Calculated properties

With r²SCAN, we obtain for Ru$_2$MgSrGe$_2$ (space group P4mm, No. 99) a ħω_p (intraband, unscreened) of 2.13 eV, a lowest principal unscreened plasma frequency of 0.88 eV, a lowest plasmon frequency of 15.58 eV, an absorptance averaged over the solar spectrum in the opaque limit of 54 %, a luminous transmittance of a 10 nm thick film of 31 % and a hyperbolic window width of 0.04 eV.